| crystal | space group | functional | magnetic moment [Bohr magnetons per atom] |
|---|---|---|---|
| Pb4CrV3O13 | R3m | DFT (r2SCAN) | 0.1 |